DD-PBE0 on HSE06 geometries gives substitutional Au adjacent to O at an interstitial site in Si-I (charge 0, spin 1/2, about Cs symmetry, nucleus: Si with 4 Si at 2.35 to 2.36 Å, 2.36 Å from the atom with the most spin, mean of 2 alike) a Voronoi atomic spin population ρ of 0.040 electrons. PBEsol on HSE06 geometries predicts that Ir at an interstitial site in α-quartz O2Si (charge +1, spin 1, about C2 symmetry, nucleus: Si with 4 O at 1.60 to 1.63 Å, 3.4 Å from the atom with the most spin, mean of 2 alike) has a Voronoi atomic spin population ρ of 0.001 electrons. HSE06 predicts that interstitial O next to interstitial O in 4H-SiC (space group P63mc) (4H polytype, charge -1, spin 1/2, about C1 symmetry, nucleus: Si with 4 C at 1.86 to 1.90 Å, 1.86 Å from the atom with the most spin) (remark: this charge is never the stable one) has a Voronoi atomic spin population ρ of 0.012 electrons, a spin-up minus spin-down s occupation in the atom's PAW sphere of -0.002 electrons and an integrated d spin density inside the atomic PAW sphere of 0.007 electrons. HSE06 predicts that a Si-on-N antisite in β-N4Si3 (charge +2, spin 1/2, on the N site with 3 Si at a mean 1.73 Å, about C1 symmetry, nucleus: Si with 3 N at 1.70 to 1.72 Å and 1 Si at 2.22 Å, 2.22 Å from the atom with the most spin) has a Voronoi atomic spin population ρ of 0.033 electrons, a spin-up minus spin-down s occupation in the atom's PAW sphere of 0.002 electrons, a l = 1 component of the spin population in the atom's PAW sphere of 0.011 electrons and an integrated d spin density inside the atomic PAW sphere of 0.006 electrons. r2SCAN on HSE06 geometries gives H at an interstitial site in ferroelectric orthorhombic HfO2 (charge 0, spin 1/2, about C1 symmetry, nucleus: Hf with 7 O at 2.05 to 2.22 Å, 4.6 Å from the atom with the most spin) (remark: this charge is never the stable one; the electron may be partly the host's own) a Voronoi atomic spin population ρ of 0.016 electrons.